Calculated properties

H/Si(110) (H-capped everywhere but the reacting site), band of the Si-H stretch of SiH bonded to three Si (2 modes per cell) at the reacting site before the step SiH2Cl2(g) → SiHCl2* + H* (at two bonded surface atoms (bare Si and bare Si)), 1.3 nm² per periodic cell by PBEsol (remark: not checked against measurements; rough, from few k-points) => IIR per cell (in-plane, x + y) 120 km/mol
reaction ScCl3(C2H4)(g) + e⁻ → ScCl3⁻(g) + C2H4(g) by ωB97M-V//ωB97X-D3(BJ) (remark: not checked against measurements) => thermodynamic energy threshold E_thr at 0 K -1.10 eV
zinc-blende BP (space group F-43m, #216), ruthenium substitutional on boron (RuB), +1 charge state, 1 × 10²⁰ defects per cm³, excluding phonon scattering by free carriers by r2SCAN + T-matrix and Boltzmann transport (remark: this method missed its lab check on dopants that give free carriers) => lattice thermal conductivity at 300 K with defect scattering from the mass difference only 146 W/m-K, lattice thermal conductivity κL at 300 K including only the force-constant perturbation of the defect 286 W/m-K
N2H4(ads) on PhEt/Ru(0001) (PhEt coverage 1.3 nm⁻²), 1.59 nm² cell, PhEt: ethylbenzene by rev-vdW-DF2 (remark: this method missed its lab check on clean surfaces) => adsorption energy E_ads (negative = bound) -1.34 eV